DFT results

formula	symmetry	method	spontaneous polarisation [μC/cm²]	switching barrier upper bound [meV/atom]	polar well depth upper bound [meV/atom]	ideal switching field upper bound [MV/cm]	non-polar reference's energy above the crystal [meV/atom]
CaAlO(BO$_{3}$)	Ccc2	r2SCAN	9.2	2.2	2.2	4.6	2.2
Ag$_{3}$GeF$_{7}$	Cm	r2SCAN	8.8	21.8	21.8	95.6	21.8